non-crystalline In-Ga oxide of metal composition In:Ga = 1:2, In atom (bonded to 5 O at 2.09 to 2.21 Å), defect-free, quenched sample 5 / r2SCAN (remark: such values missed their lab check, which had only other elements; a learned potential made the glass) / QCC C_Q for In-115: 336 MHz / η (EFG): 0.43
amorphous InGaZnO_x (In/Ga/Zn molar ratio 2/3/1), In atom (bonded to 5 O; 3.57 Å from the defect) at an O vacancy holding two H (charge +2; as one H on metal and a hydroxyl; the missing O was bonded to 2 In and 2 Ga; nearest metals Ga at 1.9 Å, Ga at 2.4 Å, In at 2.5 Å, In at 3.0 Å and In at 3.4 Å) / r2SCAN (remark: such values missed their lab check, which had only other elements; a learned potential made the glass) / QCC C_Q for In-115: -201 MHz / η (EFG): 0.73
amorphous In-Ga oxide (In:Ga = 3:1), In atom (bonded to 6 O; 3.33 Å from the defect) at interstitial H (charge -1; as H on metal; nearest metals In at 1.8 Å, In at 1.9 Å, In at 2.9 Å, In at 3.2 Å and In at 3.3 Å) / LAK on r²SCAN geometries (remark: such values missed their lab check, which had only other elements; a learned potential made the glass; usually not the lowest form at this charge) / QCC C_Q for In-115: 121 MHz
amorphous InGaZnO_x (In/Ga/Zn molar ratio 4/1/1), In atom (bonded to 6 O at 2.10 to 2.25 Å), defect-free, quenched sample 6 / r2SCAN (remark: such values missed their lab check, which had only other elements; a learned potential made the glass) / QCC C_Q for In-115: 104 MHz / η (EFG): 0.80
amorphous In-Zn oxide (In:Zn = 1:1), In atom (with a share of the trapped electrons; neighbours O at 2.10, 2.17, 2.24, 2.37 and 2.49 Å; nearest metal In at 3.07 Å; 1.82 Å from the defect) at an O vacancy with one H 2.2 Å away (charge -1; as H on metal; the missing O was bonded to 2 In and 1 Zn; the metals nearest to the vacant site are In at 1.6 Å, In at 1.8 Å, Zn at 2.3 Å, In at 3.2 Å and In at 3.3 Å) / LAK on r²SCAN geometries (remark: such values missed their lab check, which had only other elements; a learned potential made the glass; the structure isn't a minimum in HSE06; it may ionize in a larger cell; metals trap two of the electrons, and in HSE06 such forms are almost never as stable as charge +1) / QCC C_Q for In-115: -230 MHz / η (EFG): 0.85
non-crystalline In-Ga oxide of metal composition In:Ga = 1:1, In atom (bonded to 6 O; 3.88 Å from the defect) at an O vacancy (charge 0; the missing O was bonded to 3 In and 1 Ga; nearest metals In at 1.6 Å, In at 2.0 Å, Ga at 2.4 Å, In at 2.4 Å and In at 3.7 Å) / LAK on r²SCAN geometries (remark: such values missed their lab check, which had only other elements; a learned potential made the glass) / QCC C_Q for In-115: -76 MHz
amorphous InGaZnO_x (In/Ga/Zn molar ratio 1/4/1), In atom (bonded to 6 O; 3.84 Å from the defect) at an O vacancy with one H 2.5 Å away (charge +1; as H on metal; the missing O was bonded to 3 Ga; the metals nearest to the vacant site are Ga at 1.8 Å, Ga at 2.2 Å, Ga at 2.3 Å, Zn at 2.8 Å and Ga at 3.1 Å) / LAK on r²SCAN geometries (remark: such values missed their lab check, which had only other elements; a learned potential made the glass) / QCC C_Q for In-115: -125 MHz
amorphous In-Ga-Zn oxide (In:Ga:Zn = 3:1:1), In atom (bonded to 6 O at 2.11 to 2.41 Å), defect-free, quenched sample 7 / r2SCAN (remark: such values missed their lab check, which had only other elements; a learned potential made the glass) / QCC C_Q for In-115: -199 MHz / η (EFG): 0.56